Simulation summary

With DFT-r2SCAN, we obtain for an O atom (bonded to 3 In and 1 Zn; 3.94 Å from the defect) at interstitial H (charge -1; as H on metal; nearest metals Ga at 1.6 Å, Zn at 2.3 Å, Zn at 2.5 Å, In at 3.1 Å and Ga at 3.1 Å) in InGaZnO4 (amorphous, quench rate = 270 K/ps) (remark: such values missed their lab check; a learned potential made the glass; usually not the lowest form at this charge) a ¹⁷O NMR quadrupolar coupling parameter C_Q of -2.20 MHz and an electric field gradient asymmetry parameter of 0.75.